HF attack on the Si–H bond of SiF3-H in aqueous solution, with H3O⁺ present, 3 further explicit waters, etchant at 1 mol/L, its parts already together, associative path / ωB97M-V/SMD//B3LYP-D4 (remark: this method missed its lab check) / Gibbs energy barrier at 25 °C (largest rise from the reactants or any minimum reached first) 71.9 kJ/mol / log10 of the Eyring rate per bond in s⁻¹ (25 °C, 1 mol/L of preassociated etchant) 0.2